DFT results

orthorhombic Rb5AmO4 [Pmmn] by r2SCAN+rVV10 => largest sphere-integrated spin magnetic moment 5.04 Bohr magnetons
rhombohedral cobaltic sulfate [R-3c] by r2SCAN+U => largest sphere-integrated spin magnetic moment 3.07 Bohr magnetons, energy of the lowest competing magnetic order relative to the lowest altermagnetic order -1.9 meV per magnetic atom
rhombohedral MnInGaS4 [R3m] by r2SCAN+rVV10 => largest sphere-integrated spin magnetic moment 3.94 Bohr magnetons
tetragonal La2NiIr4Sn3 [P-4m2] by r²SCAN => largest sphere-integrated spin magnetic moment 0.60 Bohr magnetons
CuZnIrO4 [Imma] by r2SCAN+U => largest sphere-integrated spin magnetic moment 0.65 Bohr magnetons, energy of the lowest competing magnetic order relative to the lowest altermagnetic order -30 meV per magnetic atom
orthorhombic CsSr2NpO5 [Immm] by r2SCAN+U => largest sphere-integrated spin magnetic moment 1.83 Bohr magnetons
La2MnRh4As3 [P-4m2] by r²SCAN => largest sphere-integrated spin magnetic moment 3.72 Bohr magnetons
SrCuMg(PO4)2 [P-1] by r2SCAN+U => largest sphere-integrated spin magnetic moment 0.74 Bohr magnetons
NbFe4Al3 [P4/mmm] by r²SCAN => largest sphere-integrated spin magnetic moment 2.00 Bohr magnetons, energy of the lowest competing magnetic order relative to the lowest altermagnetic order -34 meV per magnetic atom
triclinic V6O5F19 [P1] by r2SCAN+U+rVV10 => largest sphere-integrated spin magnetic moment 0.73 Bohr magnetons
tetragonal YSc4In5 [P4/mmm] by r²SCAN => largest sphere-integrated spin magnetic moment 0.36 Bohr magnetons
CoSbF5 [C2/c] by r2SCAN+U => largest sphere-integrated spin magnetic moment 2.61 Bohr magnetons, average spin splitting within 1 eV below the valence band maximum 0.042 eV, splitting between spin-up and spin-down bands averaged over the bottom 1 eV of empty states 0.042 eV, energy of the lowest competing magnetic order relative to the lowest altermagnetic order 0.1 meV per magnetic atom
tetragonal NiCrSbO6 [P42nm] by r2SCAN+U => largest sphere-integrated spin magnetic moment 1.59 Bohr magnetons, energy of the lowest competing magnetic order relative to the lowest altermagnetic order -19 meV per magnetic atom
triclinic BaAg2GaF8 [P-1] by r²SCAN => largest sphere-integrated spin magnetic moment 0.31 Bohr magnetons
NbCrMn4 [F-43m] by r²SCAN => largest sphere-integrated spin magnetic moment 3.33 Bohr magnetons
monoclinic Zr4Co2In5 [P2/m] by r²SCAN => largest sphere-integrated spin magnetic moment 1.07 Bohr magnetons
monoclinic Rb2FeI4 [P21] by r2SCAN+U+rVV10 => largest sphere-integrated spin magnetic moment 3.58 Bohr magnetons, average spin splitting within 1 eV below the valence band maximum 0.010 eV, splitting between spin-up and spin-down bands averaged over the bottom 1 eV of empty states 0.004 eV, energy of the lowest competing magnetic order relative to the lowest altermagnetic order -0.1 meV per magnetic atom
monoclinic Ti2Mn4Ge3C3 [C2/c] by r²SCAN => largest sphere-integrated spin magnetic moment 2.72 Bohr magnetons, energy of the lowest competing magnetic order relative to the lowest altermagnetic order -58 meV per magnetic atom
tetragonal MnNiRh6 [P4/mmm] by r²SCAN => largest sphere-integrated spin magnetic moment 3.66 Bohr magnetons
Rb3Ce2ScSe6 [C2/m] by r2SCAN+rVV10 => largest sphere-integrated spin magnetic moment 1.01 Bohr magnetons
tetragonal MnPt2Zn [I4/mmm] by r²SCAN => largest sphere-integrated spin magnetic moment 4.01 Bohr magnetons
monoclinic MnPd4Al [C2/m] by r²SCAN => largest sphere-integrated spin magnetic moment 4.06 Bohr magnetons
hexagonal perovskite Ba3ZnRu2O9 by r²SCAN => largest sphere-integrated spin magnetic moment 1.41 Bohr magnetons, energy of the lowest competing magnetic order relative to the lowest altermagnetic order -21 meV per magnetic atom
monoclinic C12H12CoN4O4 [C2/c] by r2SCAN+rVV10 => largest sphere-integrated spin magnetic moment 2.59 Bohr magnetons
Ti6IrBi2 [P-62m] by r²SCAN => largest sphere-integrated spin magnetic moment 0.74 Bohr magnetons
tetragonal VFe3Ir12 [P4/mmm] by r²SCAN => largest sphere-integrated spin magnetic moment 3.26 Bohr magnetons
monoclinic La2MnAlS6 [P21/c] by r²SCAN => largest sphere-integrated spin magnetic moment 3.67 Bohr magnetons, energy of the lowest competing magnetic order relative to the lowest altermagnetic order -8.6 meV per magnetic atom
La3FeSn3 [C2/m] by r²SCAN => largest sphere-integrated spin magnetic moment 2.99 Bohr magnetons
RbFeS2 [Immm] by r2SCAN+rVV10 => largest sphere-integrated spin magnetic moment 3.21 Bohr magnetons; vs experiment: RbFeS2 (C2/c): ordered moment = 1.83 μB (for Fe, moment slightly tilted from chain axis)
YFeAl3 [Pnma] by r²SCAN => largest sphere-integrated spin magnetic moment 1.99 Bohr magnetons, energy of the lowest competing magnetic order relative to the lowest altermagnetic order -75 meV per magnetic atom
orthorhombic HfCo6Zn5 [Cmmm] by r²SCAN => largest sphere-integrated spin magnetic moment 1.46 Bohr magnetons, energy of the lowest competing magnetic order relative to the lowest altermagnetic order -26 meV per magnetic atom
rhombohedral Gd6TeO12 [R-3] by r²SCAN => largest sphere-integrated spin magnetic moment 6.83 Bohr magnetons